Q: What does DD-r²SCAN give for Hg replacing Ga in beta-Ga2O3 (on the Ga site with 6 O neighbours at a mean 2.00 Å, net spin 1 μB at charge 0 and 0 μB at charge -1) (remark: such values missed their lab check)?
A: The relaxation energy in charge state 0, from the equilibrium geometry of charge state -1 is 0.99 eV, the electron–phonon coupling strength (Huang–Rhys factor) in charge state 0, from the geometry of charge state -1 is 30, the effective vibrational quantum ħΩ at charge 0 along the generalized coordinate Q between charge states 0 and -1 is 26 meV, the relaxation energy in charge state -1, from the equilibrium geometry of charge state 0 is 1.12 eV, the electron–phonon coupling strength (Huang–Rhys factor) in charge state -1, from the geometry of charge state 0 is 36 and the effective vibrational quantum ħΩ at charge -1 along the generalized coordinate Q between charge states 0 and -1 is 26 meV.

Q: What does r²SCAN+rVV10 give for a Br atom (bonded to Hf of the surface; accepting an H bond from O) of reacted HBr (split into Br (on Hf) and H (on O)) on bare m-HfO2(001) surface (coverage 0.95 per nm²) (remark: the surface is metastable, as it has a lower form; other products may be lower)?
A: The d(Br–Hf_surf) is 2.57 Å, the H-bond distance as acceptor, measured to the H on the donor O is 2.49 Å and the z coordinate relative to the highest non-hydrogen atom of the slab without adsorbate is 1.1 Å.

Task: estimate the RPBE//rev-vdW-DF2 result for ring-C6 adsorbed on Al/Ir-terminated IrAl(110) (ring-C6: a ring of bare carbon atoms) (remark: the same calculation in rev-vdW-DF2 missed its lab check).
Answer: formation energy referenced to gas-phase CH4 and H2 14.16 eV

Q: What does RPBE give for Ag self-diffusion along the Σ11 (113)[1-10] symmetric tilt grain boundary in fcc Ag (remark: the same calculation in r2SCAN missed its lab check)?
A: The energy barrier for silver-vacancy migration parallel to [1-10] is 0.17 eV, the energy barrier for silver-vacancy migration parallel to [33-2] is 0.50 eV and the Ag self-interstitial migration energy along [1-10] is 0.30 eV.

Q: What does HSE06-D3//r²SCAN+rVV10 give for CH3F adsorbed on the clean α-Al2O3(0001) surface (coverage 0.73 per nm², intact) (remark: not checked against measurements)?
A: The adsorption energy, negative when adsorption is favourable is -1.00 eV.

Q: What does DD-PBE0 on HSE06 geometries give for a defect pair of a vacancy on the O sublattice and P replacing Si in alpha-quartz SiO2 (P3221, trigonal) (charge 0, spin 1/2, about C1 symmetry, nucleus: P with 3 O at 1.60 to 1.64 Å, part of the defect, 2.62 Å from the atom with the most spin)?
A: The local spin population from Voronoi analysis is 0.283 electrons.

Task: estimate the HSE06 on r²SCAN geometries result for an O atom (bonded to 1 In and 2 Ga; 2.94 Å from the defect) at an O vacancy holding one H (charge -1; as H on metal; the missing O was bonded to 2 In, 1 Ga and 1 Zn; nearest metals Zn at 1.8 Å, In at 1.8 Å, Ga at 1.9 Å, In at 2.7 Å and Ga at 3.3 Å) in amorphous InGaZnO4 (cooled at 270 K/ps) (remark: such values missed their lab check; a learned potential made the glass; it may ionize in a larger cell; metals trap two of the electrons, and in HSE06 such forms are almost never as stable as charge +1; includes a lasting rearrangement of the glass).
Answer: oxygen-17 quadrupolar coupling C_Q 6.19 MHz

Q: What does RPBE-D3//r²SCAN+rVV10 give for HBr adsorbed on bare Si0.5Ge0.5(100), with buckled dimers (p(2×2)) (coverage 0.82 per nm², intact) (remark: the same calculation in r2SCAN+rVV10 missed its lab check; one random arrangement of the alloy; at best metastable, as a reacted form is lower in r2SCAN+rVV10)?
A: The adsorption energy, negative when adsorption is favourable is -0.33 eV.

Q: What does rev-vdW-DF2//r²SCAN+rVV10 give for CH4 on clean GaN(10-10) (coverage 1.01 per nm², intact) (remark: not checked against measurements)?
A: The adsorption energy, negative when adsorption is favourable is -0.20 eV.

Q: What does transition-state theory with Eckart tunneling on PW6B95-D3(BJ)//ωB97X-D3(BJ) give for the metathesis reaction ZrCl4 + Zn(C2H5)2 → Zr(C2H5)Cl3 + Zn(C2H5)Cl in the gas phase (remark: not checked against measurements; overstated, as the saddle lies below the reactants)?
A: The log10 rate constant (cm3 molecule-1 s-1, 100 °C, high-P limit) is -12.7, the log10 rate constant (cm3 molecule-1 s-1, 200 °C, high-P limit) is -13.2, the log10 rate constant (cm3 molecule-1 s-1, 300 °C, high-P limit) is -13.6 and the log10 rate constant (cm3 molecule-1 s-1, 400 °C, high-P limit) is -13.8.

Task: estimate the rev-vdW-DF2 result for the (10-10) surface of NbSi2 (P6422) (outer planes as cut: Si2/Si/Nb2/Si at depths of 0.0/0.7/1.4/2.2 Å) (remark: not checked against measurements).
Answer: surface energy (at mid-range chemical potentials) 2.14 J m⁻², surface energy (Si-poor limit) 2.23 J m⁻² and surface energy (Si-rich limit) 2.05 J m⁻²

Task: estimate the scalar-relativistic Hartree-Fock result for an isolated pair of neutral Si and Sb atoms (lowest electronic state found, head-on collision, by centre-of-mass energy) (remark: not checked against measurements).
Answer: distance of closest approach r0 at E = 1 eV 1.984 Å, distance of closest approach r0 at E = 3 eV 1.843 Å, distance of closest approach r0 at E = 10 eV 1.619 Å, distance of closest approach r0 at E = 30 eV 1.357 Å, distance of closest approach r0 at E = 100 eV 1.044 Å and distance of closest approach r0 at E = 300 eV 0.799 Å

Task: estimate the ωB97M-V//ωB97X-D3(BJ) result for gaseous Zr(SiCl3)Cl3 (name: trichloro(trichlorosilyl)zirconium).
Answer: energy change of the cation on relaxation from the neutral geometry (with rearrangement) -1.00 eV and anion energy change on optimisation from the neutral molecule's geometry -0.52 eV

Q: What does transition-state theory on optB88-vdW//r²SCAN+rVV10 give for Si2Cl6 adsorbed on a full inhibitor layer of (dimethylamino)trimethylsilane (bound by SiMe3(NMe2) → SiC5H14N* + ½ H2; 2.0 per nm²), less one molecule per cell, on bare W(110) surface (1.48 nm² cell, gas at 10 Pa) (remark: not checked against measurements; its electronic state is in doubt; with estimated vibrations)?
A: The log10(equilibrium coverage) of the molecularly adsorbed species at 400 °C, as a fraction of sites and with reactions neglected is -6.0.

Q: What does RPBE//rev-vdW-DF2 give for the reaction Ir(MeCp)(chd)* → Ir(cyclo[C(CH2)CHCHCHCH])(chd)* + H* on Ir(111) precovered with 3.7 NH per nm² (1.61 nm² cell, chd: 1,3-cyclohexadiene) (remark: the search may have missed a lower arrangement of the layer; the reactant is unbound in this method, so this means little)?
A: The forward activation barrier from the adsorbed reactant is 1.31 eV.

Q: What does HISS + one-dimensional multiphonon theory with HSE06 coupling give for an interstitial Re atom in diamond cubic Si (net spin 0 μB at charge +1 and 1 μB at charge 0) (remark: from an extrapolated curve; other routes probably dominate; such values missed their lab check badly, and real capture can be far faster)?
A: The direct NMP electron capture cross section, 300 K, charge state +1 is 1.5e-23 cm².

Q: What does rev-vdW-DF2 give for SiCl2I on the Si-terminated (021) facet of TiSi2 in the C49 structure (axis convention a < c < b) (remark: the surface itself rearranges; a bond is so stretched that an adsorbate may be little more than its pieces; some starts fell apart, so it may be short-lived)?
A: The minimum Si-Si bond length between adsorbate and surface is 2.30 Å, the shortest Si-Ti distance (adsorbate Si, surface Ti) is 2.59 Å, the shortest Cl-Ti distance (adsorbate Cl, surface Ti) is 2.65 Å, the shortest I-Si distance (adsorbate I, surface Si) is 2.51 Å, the shortest I-Ti distance (adsorbate I, surface Ti) is 3.19 Å and the largest Cl-Si bond length inside the adsorbate is 2.25 Å.

Task: estimate the rev-vdW-DF2 result for CH3CH2CH3 on the (0001) surface of ruthenium (remark: this method missed its lab check).
Answer: surface binding energy of the adsorbate, Eb (negative if bound) -0.40 eV and formation energy referenced to gas-phase CH4 and H2 0.93 eV

Task: estimate the LAK on r²SCAN geometries result for InGaZnO4:Tl (R3m, 25% substitution on the Ga site, [Tl] = 3.1×10²¹ cm⁻³) (crystal with Ga and Zn in separate layers, periodic array of neutral dopants, at the undoped r2SCAN lattice, no spin-orbit coupling) (remark: the same calculation in HSE06 missed its lab check).
Answer: calculated doped-minus-undoped band gap difference using the host-like band edges -0.376 eV

Q: What does r²SCAN+rVV10 with PBEsol's Born charges and ε∞ give for perovskite SrTiO3 with 1 La for Sr and 1 Al for Ti in 4 formula units (lowest arrangement found, (110) film at +2% biaxial strain, space group P1, pseudocubic axes a ≤ b, single domain at 0 K and fixed strain) (remark: this method missed its lab check; functionals disagree on how polar it is; for one orientation of the dopants; the cell is polar, so this may be a frozen ferroelectric's response; omits the quantum motion that keeps real SrTiO3 non-polar)?
A: The directionally averaged static relative permittivity εr is 142, the total (electronic + ionic) out-of-plane dielectric constant is 98.5, the static relative permittivity along the a axis is 150, the static permittivity in the b direction is 144 and the static εr along c is 131.

Q: What does optB88-vdW//rev-vdW-DF2 give for SiBrN(CH3)2(a) → SiN(CH3)2(a) + Br(a) on the Si-terminated (112) face of the tetragonal polymorph of MoSi2 (remark: the same calculation in rev-vdW-DF2 missed its lab check)?
A: The forward activation barrier from the adsorbed reactant is 0.30 eV.

Task: estimate the r²SCAN+rVV10//rev-vdW-DF2 result for H2 on the (111) surface of rhodium precovered with 9.9 CO species per nm² (1.01 nm² cell) (remark: the same calculation in rev-vdW-DF2 missed its lab check on clean surfaces; it may split as it lands; the slab's lower magnetic state isn't used).
Answer: adsorption energy relative to that on the clean surface (positive = destabilized) 0.33 eV

Q: What does HSE06 on r²SCAN+rVV10 geometries give for Al0.67Sc0.33N with 16.7% cation-site Ga doping in the layered-hexagonal (h-BN-type) phase, layers held planar (clamped to the wurtzite phase's (0001) plane at -3% biaxial strain, one quasi-random Al24Sc16Ga8N48 cell) (remark: not checked against measurements)?
A: The energy difference from the wurtzite film, E − E_film(wurtzite) is 491.5 meV per formula unit.

Task: estimate the rev-vdW-DF2 result for the band of the symmetric C-H stretch of CH3 bonded to Si (3 modes per cell) at the reacting site after the step Si-H* + SiMe3(NMe2) → Si-SiMe3* + HNMe2 on 4H-SiC(0001), with one H on each top Si atom (1.0 nm² cell) (remark: the product may have lower forms).
Answer: harmonic vibrational frequency (intensity-weighted average) 2928 cm⁻¹